[DFT-HSE06] ordered In₀.₂Ga₀.₈P₀.₄As₀.₆ (I4̄m2), Pb dopant on a Ga site (Pb(Ga)) (next to 4 As), 1 in 20: calculated widest gap near the Fermi level = 1.089 eV, calculated gap between filled and empty levels = 0.000 eV
[DFT-PBEsol] O3 Pt1 Sr1 (R3̄): volume = 13.9 Å³/atom
[WC] ordered In₀.₂Ga₀.₈P₀.₈Sb₀.₂(100) surface (Imm2), 4.0 Å film: calculated band gap = 1.67 eV
[DFT-r2SCAN] Ga1 Ni1 Sc2(110) surface (P4/mmm), 6.8 Å film: mean distance to the nearest neighbour = 2.710 Å, distance between the film's outermost nuclei = 4.839 Å, shortest distance between two atoms = 2.505 Å